DFT results

[PET-OMat-S (machine-learned potential)] YSi2 in P6/mmm: lowest zone-center optical phonon frequency (negative if imaginary) = 157.1 cm⁻¹
[PET-MAD-S 1.6 (machine-learned potential)] ScPdAuSn in F-43m: lowest zone-center optical phonon frequency (negative if imaginary) = 53.88 cm⁻¹
[PBEsol] CuInI4 in I-4: lowest zone-center optical phonon frequency (negative if imaginary) = 32.82 cm⁻¹
[r²SCAN] Ca3V2O8 in C2/m, #12: lowest zone-center optical phonon frequency (negative if imaginary) = -57.09 cm⁻¹, average high-frequency dielectric constant = 3.686, directionally averaged long-wavelength refractive index = 1.920 [experiment: Ca3V2O8 (R3c): refractive index 1.89 (single crystal)]
[r²SCAN] Ag2Zn in I4/mmm, #139: lowest zone-center optical phonon frequency (negative if imaginary) = 90.80 cm⁻¹
[PBEsol] GaAl3As3Sb in P3m1, #156, +1.2% (0001) biaxial strain: lowest zone-center optical phonon frequency (negative if imaginary) = 42.82 cm⁻¹
[r²SCAN+D3(BJ)-ATM] RbHS in P21/m, #11, +0.75% (010) biaxial strain: lowest zone-center optical phonon frequency (negative if imaginary) = 35.40 cm⁻¹, average high-frequency dielectric constant = 2.673, directionally averaged long-wavelength refractive index = 1.635
[HSE06] CsNiH in Cmcm, #63: lowest zone-center optical phonon frequency (negative if imaginary) = 33.41 cm⁻¹
[HSE06] MgZr3N in Pmmm, #47: lowest zone-center optical phonon frequency (negative if imaginary) = 148.6 cm⁻¹
[r²SCAN] zinc-blende BP, uniaxial [001] strain of -1.6%: lowest zone-center optical phonon frequency (negative if imaginary) = 825.9 cm⁻¹
[PBEsol] NaTaN2 in I-42d: lowest zone-center optical phonon frequency (negative if imaginary) = 133.2 cm⁻¹, average high-frequency dielectric constant = 5.685, κ_l,avg (300 K) = 7.755 W/mK, κ_ph(300 K) perpendicular to the c axis = 6.920 W/mK, lattice thermal conductivity parallel to c (300 K) = 9.425 W/mK, direction-averaged lattice contribution to the thermal conductivity at 300 K with every element isotopically pure = 7.761 W/mK
[PET-OMat-S (machine-learned potential)] cubic Cu3N: lowest zone-center optical phonon frequency (negative if imaginary) = 93.70 cm⁻¹
[PBEsol] Ba3Bi2 in P-3m1, #164: lowest zone-center optical phonon frequency (negative if imaginary) = 48.59 cm⁻¹
[SevenNet-l3i5 (machine-learned potential)] In3GaPSb3 in Pm: lowest zone-center optical phonon frequency (negative if imaginary) = 29.94 cm⁻¹
[r²SCAN+D3(BJ)] Al2SeSI2 in P-1: lowest zone-center optical phonon frequency (negative if imaginary) = 28.87 cm⁻¹
[r²SCAN] CuV2O6 in P-1, #2: lowest zone-center optical phonon frequency (negative if imaginary) = 104.0 cm⁻¹